DFT results

CrZn2O4 (space group #15) by N12 (remark: doubtful: it includes the strain energy of another functional's geometry) => formation energy -1.5 eV per atom
MnTe2 (space group #164) by LDA (remark: doubtful: it includes the strain energy of another functional's geometry) => formation energy 0.0 eV per atom [experimental value: MnTe2 (Pa-3): formation enthalpy = -125.6 kJ/mol, or -0.4339 eV/atom]
Zn3HfRh8 (space group P3m1) by r²SCAN => formation energy -0.2 eV per atom
W2TiGe2 (space group #127) by r²SCAN => formation energy 0.1 eV per atom
C15 Co2Ta (space group #227) by mBEEF => formation energy -0.2 eV per atom
Al3In4Sb7 (space group #160), ordered R3m structure with 14% unlike-atom pairs by LDA (remark: doubtful: it includes the strain energy of another functional's geometry) => formation energy -0.1 eV per atom
GaB2N2P (space group #42) by r²SCAN+rVV10 => formation energy -0.5 eV per atom
Li3AgLu4Se8 (space group P-3m1) by mBEEF => formation energy -1.6 eV per atom